DFT results

Pca2_1 Hf0.5Zr0.5O2(001) ferroelectric capacitor with Si-terminated CoSi2(001) electrodes under short-circuit boundary conditions, 16 cation planes thick, ordered alloy, fluorite-type CoSi2 strained to fit the film, abrupt single-domain model, polarization counted from cubic fluorite, planes counted from the interface that the polarization points away from by r²SCAN+rVV10 (remark: not checked against measurements; the electrode is strained by up to 5.1%) => N(EF) in cation plane 7 6.2e-09 per eV per cation, N(EF) in cation plane 8 1.1e-09 per eV per cation, N(EF) in cation plane 9 1.6e-09 per eV per cation, N(EF) in cation plane 10 1.3e-08 per eV per cation, N(EF) in cation plane 11 1.3e-07 per eV per cation, N(EF) in cation plane 12 1.7e-06 per eV per cation
the reaction BH2* → BH* + H* on Mo(321) by harmonic transition-state theory on optB88-vdW//rev-vdW-DF2 (remark: the same calculation in rev-vdW-DF2 missed its lab check on barriers) => log₁₀ of the forward rate constant kf (s⁻¹) at 200 °C 9.9, log₁₀ of the forward rate constant kf (s⁻¹) at 300 °C 10.5, log₁₀ of the forward rate constant kf (s⁻¹) at 400 °C 10.9, log10 of the reverse rate coefficient in s⁻¹ per surface site at 300 °C, for unit coverages of the reacting species 8.8
β-Si3N4(0001) termination carrying 6.0 NH2 + 6.0 NH per nm², surface N atom (bonded to 2 H and Si, and to Ga of the adsorbate; donating an H bond to N; level with the adsorbate-free surface's top heavy atom) beside the adsorbed product of the step N-GaMe2* + NH3 → N-GaMe(NH2)* + CH4 (earlier: GaMe3 binds at N-H and loses Me as CH4), θ = 0.67 nm⁻² by r²SCAN+rVV10 (remark: the product may have lower forms) => N-H bond distance 1.02 Å, N-Si bond distance 1.78 Å, substrate–adsorbate bond distance d(N–Ga) 2.07 Å, H-bond distance between its own H and the accepting N atom 1.99 Å
CaF2 (space group Fm-3m), Al on Ca's site, with the pure elements as reservoirs by hybrid DFT (HSE06) (remark: not checked against measurements) => formation energy with the Fermi level at midgap 1.90 eV, defect charge state q (EF at midgap) 1 e, E_f(q = +1, EF = E_VBM) -2.82 eV, E_f(q = -1, EF = E_VBM) 13.08 eV
structural model 2 of SiO2 on (110)-oriented Si, O atom (bonded to 2 Si at 1.62 to 1.65 Å with an angle of 150°; 3.5 Å from the defect's centre; 0.1 Å into the amorphous SiO2 from the interface) at a Si dangling bond (backed by three Si, a centre of the Pb family) (charge 0; spin moment 1 μB; 1.2 Å into the Si from the interface) in a stack by PBEsol ΔSCF on HSE06 geometries (remark: atoms' shifts narrowly missed their lab check; one small model of the interface) => O 1s core-level shift in the initial-state approximation, relative to the average for atoms inside the amorphous SiO2 in the absence of the defect 0.07 eV, core-hole screening part of the oxygen 1s XPS peak shift from the mean position inside the defect-free amorphous SiO2 layer -1.08 eV
TiN (space group Fm-3m), Na on Ti's site by PBEsol on r²SCAN geometries (remark: not checked against measurements) => Na impurity formation energy, referenced to bulk Na and bulk Ti 3.45 eV
a-Si2N2O surface with 1.7 NH2 nm⁻², 3.4 OH nm⁻² and 3.4 NH nm⁻², reaction N-H* + RuO4 → N-RuO3(OH)*, A = 1.18 nm², P = 10 Pa by transition-state theory on rev-vdW-DF2//r²SCAN+rVV10 (remark: this method missed its lab check on sticking probabilities; an electron probably moves on adsorption; its edge-sharing tetrahedra may be unusually reactive; one patch of a glass that a learned potential made; the product can fall back, so it assumes a further step that takes 1 s; the slab has a lower form; with estimated vibrations) => base-10 logarithm of the per-site net rate in s⁻¹ at 150 °C, assuming no competing reactions -18.6, base-10 logarithm of the per-site net rate in s⁻¹ at 250 °C, assuming no competing reactions -17.5, base-10 logarithm of the per-site net rate in s⁻¹ at 350 °C, assuming no competing reactions -16.8, base-10 logarithm of the per-site net rate in s⁻¹ at 450 °C, assuming no competing reactions -16.3
gas-phase ion-pair formation e⁻ + SiMe3(CH2Ph) → SiMe3⁺ + CH2Ph⁻ + e⁻ by PBE0-D3(BJ)//ωB97X-D3(BJ) (remark: not checked against measurements) => 0 K thermochemical threshold energy 8.70 eV
theta-Al2O3, substitutional silicon impurity at the aluminum site, most stable configuration of each charge state by DFT (r2SCAN) (remark: not checked against measurements) => lowest eigenvalue of the elastic dipole tensor in charge state +1, with the Fermi level at the VBM (positive for lattice expansion) -4.5 eV, middle eigenvalue of the elastic dipole tensor, charge state +1, EF at the valence band maximum (positive for lattice expansion) -2.4 eV, highest elastic dipole principal value for the defect with charge +1, Fermi level at the top of the valence band (expansion positive) -0.6 eV
Al(CH3CH(CH2)CH3)I2* on Al-terminated Al3Ti(110) by optB88-vdW//rev-vdW-DF2 (remark: the same calculation in rev-vdW-DF2 missed its lab check on binding energies; an adsorbate has partly split; some starts fell apart, so it may be short-lived) => adsorption Gibbs free energy ΔG_ads(T, p) at T = 200 °C and p = 10 Pa, harmonic approximation -0.74 eV, adsorption Gibbs free energy ΔG_ads(T, p) at T = 300 °C and p = 10 Pa, harmonic approximation -0.46 eV, adsorption Gibbs free energy ΔG_ads(T, p) at T = 400 °C and p = 10 Pa, harmonic approximation -0.17 eV
the gas-phase ion-pair formation e⁻ + VCl3(NCO) → VCl2(NCO)⁺ + Cl⁻ + e⁻ by ωB97M-V//ωB97X-D3(BJ) (remark: not checked against measurements) => 0 K thermochemical threshold energy 8.50 eV
MeOH adsorbed on bare W(110), coverage 0.88 per nm², intact by vdW-DF2 (remark: the same calculation in r2SCAN+rVV10 missed its lab check) => adsorption energy, negative when adsorption is favourable -0.69 eV